Calculated properties

## bare TiSi2 (001) substrate (C54 phase), surface Ti atom (bonded to 8 Si, and to Cl and P of the adsorbate; 0.1 Å above the adsorbate-free surface's top heavy atom) beside reacted PCl3 (split into P (on Si and Ti) and 3 × Cl (on Ti)), surface coverage 0.64 nm⁻²
RPBE ΔSCF on r2SCAN+rVV10 geometries results
remark: its lab check passed, but had no case like this; the thin slab distorts; the surface is metastable, as it has a lower form; other products may be lower
Ti 2p3/2 BE shift from the substrate signal: 0.90 eV

## bare anatase-phase TiO2 (101) substrate, surface Ti atom (bonded to 5 O and H; 0.8 Å below the adsorbate-free surface's top heavy atom) beside intact adsorbed SiH3(NiPr2), surface coverage 0.86 nm⁻²
PBEsol ΔSCF on r2SCAN+rVV10 geometries results
remark: its lab check passed, but had no case like this; less sure, as electrons probably drifted into a level that the hole pulls down; less sure for a transition metal in a compound
Ti 2p3/2 BE shift from the substrate signal: -0.15 eV

## bare (100) face of TiN, surface Ti atom (bonded to 5 N, and to In of the adsorbate; 0.1 Å below the adsorbate-free surface's top heavy atom; one of 2 alike) beside the adsorbed product of the step InMe2* → InMe* + Me* (earlier: InMe3 dissociates at its bond to Me), surface coverage 0.86 nm⁻²
r2SCAN ΔSCF on r2SCAN+rVV10 geometries results
remark: its lab check passed, but had no case like this; the program warned about the relaxation's electronic state; the product may have lower forms
Ti 2p3/2 BE shift from the substrate signal: -0.02 eV
ΔBE_initial(Ti 2p3/2) vs. substrate peak: -0.02 eV
Ti 2p3/2 final-state shift vs. the substrate line: 0.00 eV

## HfO2(-111) (monoclinic, clean surface), Ti atom (in C9H21O3Ti; bonded to 3 O, and to 2 O of the surface) of the adsorbed product of the step Ti(OiPr)4 → Ti(OiPr)3* + OiPr*, surface coverage 0.76 nm⁻²
r2SCAN ΔSCF on r2SCAN+rVV10 geometries results
remark: not checked against measurements; the product may have lower forms; less sure, as electrons probably drifted into a level that the hole pulls down; less sure for a transition metal in a compound
core-level Ti 2p3/2 binding-energy shift (relative to Ti bonded to 4 O in gaseous Ti(OiPr)4): 0.54 eV
final-state (screening) part of the Ti 2p3/2 shift (relative to Ti bonded to 4 O in gaseous Ti(OiPr)4): -1.30 eV